Calculated properties

Task: estimate the r2SCAN result for the 48 In atoms in In-Ga-O in the amorphous phase (In:Ga at. ratio 2:1) (defect-free, melt-quenched sample 5) (remark: such values missed their lab check, which had only other elements; a learned potential made the glass).
Answer: avg. ¹¹⁵In QCC magnitude (C_Q, all sites) 192 MHz, site-averaged magnitude of the ¹¹⁵In NMR quadrupolar coupling C_Q (15 sites with 5 O in the first coordination shell) 183 MHz, site-averaged magnitude of the ¹¹⁵In NMR quadrupolar coupling C_Q (29 sites with 6 O in the first coordination shell) 195 MHz and site-averaged magnitude of the ¹¹⁵In NMR quadrupolar coupling C_Q (3 sites with 7 O in the first coordination shell) 155 MHz

Task: estimate the r2SCAN result for amorphous indium gallium zinc oxide with an atomic ratio of In:Ga:Zn = 1:3:2 (pristine structure) (remark: such values missed their lab check, which had only other elements; a learned potential made the glass).
Answer: ¹¹⁵In NMR quadrupolar coupling C_Q (mean absolute value, averaged over 8 melt-quench models) 208 MHz, minimum over 8 quenched structures of the average absolute quadrupolar coupling C_Q for ¹¹⁵In 176 MHz, highest per-sample mean magnitude of the ¹¹⁵In nuclear quadrupole coupling constant C_Q across 8 quenched samples 251 MHz and 1σ configurational spread of the mean ¹¹⁵In quadrupole coupling magnitude C_Q among 8 quenched configurations 21 MHz